Computed values

When Ta3HfTi4Si8 in Pmm2 is calculated with DFT (PBEsol) (remark: doubtful: it includes the strain energy of another functional's geometry), the ΔH_mix relative to Ta3Ti5Si8 (Pmm2) and Ta3Hf5Si8 (Pmm2) is 9.300 meV atom⁻¹.
We ran rVV10 on Ta3Hf3Ti2Si8 in Pmm2 (remark: doubtful: it includes the strain energy of another functional's geometry) and found that its ΔH_mix relative to Ta3Ti5Si8 (Pmm2) and Ta3Hf5Si8 (Pmm2) is 6.056 meV atom⁻¹.